Simulation summary

| Compound | Space group | Case | Method | Remark | ω_max(Γ) [1/cm] |
|---|---|---|---|---|---|
| CaLa2Hg3 | P4/mmm, tetragonal | - | HISS | without LO-TO splitting | 154 |
| V3Mo2Pd | P4/mmm, tetragonal | - | PET-MAD-S 1.6 (machine-learned potential) | without LO-TO splitting | 279 |
| TaCuAl | Imma | - | EAM (force field) | doubtful: it relaxed to a cell whose proportions differ from the given one's by over 8%; without LO-TO splitting | 445 |
| MoIr2Al | P4/mmm | - | PET-OMAD-S (machine-learned potential) | without LO-TO splitting | 369 |
| MnCuZn6 | P4/mmm, tetragonal | +2% equibiaxial strain in (001) | GGA-PBEsol | without LO-TO splitting | 232 |
| Mg2Cd2SSe3 | P3m1, trigonal | +1% equibiaxial strain in (11-20) | GGA-PBEsol | without LO-TO splitting | 345 |
| Ni2B | I4/mcm, tetragonal | P = 8 GPa | GGA-PBEsol | without LO-TO splitting | 526 |
| RbBrCl2 | R-3m, rhombohedral | - | HSE | without LO-TO splitting | 282 |
| SbTeS2 | P1, triclinic | fixed AsTeS2 cell | r2SCAN+D3(BJ) | without LO-TO splitting | 344 |
| CsRbBi2S4 | C2 | +1.2% shear strain between [100] and [010] | GGA-PBEsol | without LO-TO splitting | 297 |
| Mg5ZnTe6 | P-31m | - | r²SCAN | without LO-TO splitting | 292 |
| Ti2PtPdGa2 | P-6m2 | - | PET-MAD-S 1.6 (machine-learned potential) | without LO-TO splitting | 296 |